Q: What does rev-vdW-DF2 give for monoclinic HgZnTe₂ in No. 12?
A: The cell volume per atom is 31.2 Å3/atom.

Task: estimate the Stillinger-Weber (force field) result for CdHg2Se3 in Imm2 (remark: without LO-TO splitting).
Answer: top zone-centre optical mode 240 1/cm

Q: What does DFT-PBE give for TiSiO4 in P2?
A: The unit cell dimension a is 5.504 angstrom, the b-axis length is 5.970 angstrom, the cell length c is 9.289 angstrom, the density ρ is 2.285 g/cm3, the ⟨dNN⟩ is 1.681 angstrom and the lattice parameter β (conventional cell) is 91.27 deg.

Q: What does MACE-MPA-0 (machine-learned potential) give for In2Ga2AlP5 in R3m (at 1 GPa)?
A: The cell volume per atom is 22.8 Å3/atom.